DFT results

Calculations on hexagonal Na2SeO (P-6m2) with SevenNet-0 (machine-learned potential) yield an energy of formation of -0.84 eV per atom.
With LDA, we obtain for monoclinic PbSnSeTe (P21/m) (+1.2% isotropic strain within the (100) plane) (remark: doubtful) an energy relative to the unstrained cell of 2.461 meV/atom.